Calculated properties

r2SCAN meta-GGA predicts that Te on O's site in monoclinic HfO2 (P21/c) (on the O site with 3 Hf neighbours at a mean 2.08 Å, net spin 1 μB at charge +1 and 0 μB at charge 0) (remark: it has rearranged away from the named sites; one charge is never the lowest (negative U); the host also self-traps holes; such values missed their lab check) has a photoluminescence linewidth at 0 K for recombination of a valence-band hole with the defect in charge state 0 of 0.44 eV.
r2SCAN meta-GGA predicts that Os incorporated on the Si sublattice (OsSi) in 4H-carborundum (P6₃mc) (quasi-cubic Si site, spin moment 2 μB in charge state +2 and 1 μB in charge state +1) (remark: such values missed their lab check) has a PL band width W(0 K) for electron capture by the +2 state of 0.34 eV.
HSE06 hybrid DFT gives Ti incorporated on the Ga sublattice (TiGa) in zinc-blende gallium monoarsenide (overall spin moment 1 μB when the defect charge is 0, 2 μB when it is -1) (remark: such values missed their lab check) a photoluminescence linewidth at 0 K for recombination of a valence-band hole with the defect in charge state -1 of 0.10 eV.
HISS gives Zn incorporated on the Si sublattice (ZnSi) in low quartz (silicon(IV) oxide) (overall spin moment 1 μB when the defect charge is -1, 0 μB when it is -2) (remark: such values missed their lab check) a PL band width W(0 K) for electron capture by the -1 state of 0.68 eV.
HSE06 hybrid DFT predicts that W on Hf's site in HfZrO4 (Pc) (net spin 1 μB at charge +1 and 2 μB at charge 0) (remark: such values missed their lab check) has a PL band width W(0 K) for electron capture by the +1 state of 0.55 eV.
HSE06 hybrid DFT gives Ge on N's site in wurtzite GaN (P63mc) (net spin 2 μB at charge +1 and 1 μB at charge 0) (remark: such values missed their lab check) a PL band width W(0 K) for electron capture by the +1 state of 0.39 eV and a photoluminescence linewidth at 0 K for recombination of a valence-band hole with the defect in charge state 0 of 0.38 eV.
HISS gives S incorporated on the O sublattice (SO) in alpha-aluminum(III) oxide (R3̄c) (spin state with total moment 1 μB for defect charge +3 and 0 μB for defect charge +2, metastable form of the defect at charge +3) (remark: one charge is never the lowest (negative U); such values missed their lab check) a PL band width W(0 K) for electron capture by the +3 state of 0.86 eV.
HSE06 hybrid DFT gives Si incorporated on the N sublattice (SiN) in wurtzite aluminium nitride (P6₃mc) (overall spin moment 3 μB when the defect charge is +2, 2 μB when it is +1) (remark: the spin is unsure; such values missed their lab check) a PL band width W(0 K) for electron capture by the +2 state of 0.52 eV and a photoluminescence linewidth at 0 K for recombination of a valence-band hole with the defect in charge state +1 of 0.49 eV.
HSE06 hybrid DFT predicts that the H–P complex (Hᵢ–P_Si) in β-trisilicon tetranitride (overall spin moment 1 μB when the defect charge is +1, 0 μB when it is 0) (remark: it has rearranged away from the named sites; one charge is never the lowest (negative U); such values missed their lab check) has a PL band width W(0 K) for electron capture by the +1 state of 0.68 eV.
DD-r2SCAN gives Pd on Si's site next to interstitial H in diamond cubic Si (Fd-3m) (net spin 0 μB at charge +1 and 1 μB at charge 0) (remark: such values missed their lab check) a photoluminescence linewidth at 0 K for recombination of a valence-band hole with the defect in charge state 0 of 0.10 eV.
HSE06 hybrid DFT predicts that C incorporated on the O sublattice (CO) in monoclinic gallium sesquioxide (3-fold Ga-coordinated O site, mean distance 1.87 Å, total magnetic moment 0 μB for q = +2 and 1 μB for q = +1, metastable configuration for q = +2) (remark: one charge is never the lowest (negative U); a lower electronic state was found; such values missed their lab check) has a PL band width W(0 K) for electron capture by the +2 state of 0.59 eV.
HISS predicts that the vacancy–vacancy complex (VO–VGa) in InGaZnO₄ (indium gallium zinc oxide) (P2/m) (cation-ordered structure, O site coordinated by 2 Ga + 2 Zn, average distance 1.99 Å, total magnetic moment 1 μB for q = +2 and 2 μB for q = +1, metastable configuration for q = +2) (remark: may be a broken-symmetry spin state; one charge is never the lowest (negative U); such values missed their lab check) has a PL band width W(0 K) for electron capture by the +2 state of 0.51 eV.
HISS gives the vacancy–C complex (VGe–CGe) in diamond-cubic germanium (Fd3̄m) (overall spin moment 2 μB when the defect charge is -2, 1 μB when it is -3) (remark: the spin is unsure; such values missed their lab check) a photoluminescence linewidth at 0 K for recombination of a valence-band hole with the defect in charge state -3 of 0.06 eV.